Pt2Au (110) [I4/mmm, No. 139] (slab thickness = 5.9 Å) was studied in optB88-vdW, where its D(E) averaged from about 0.2 eV below to about 0.2 eV above E_F equals 1.321 states/eV per atom.
In2PSb (10-10) [P-3m1, No. 164] (slab thickness = 6.9 Å) was studied in HSE (remark: doubtful: it includes the strain energy of another functional's geometry), where its surface energy equals 0.4 J m-2.
Within r2SCAN+D3(BJ), substitutional As on the Se site (6-fold site) in Sb2SeTe2 [P-1, No. 2] (substituted fraction x = 1/6) is found to have a substitution energy E_sub of 1.0 eV.
Within GGA-PBEsol, the (101) surface of Ti4NbGa3 [I4/mcm] (6.7 Å film) is found to have a D(E) averaged from about 0.2 eV below to about 0.2 eV above E_F of 1.185 states/eV per atom, a spin polarization P close to the Fermi level of -11.27 % and a largest single-site spin moment (m_max) of 0.678 μB.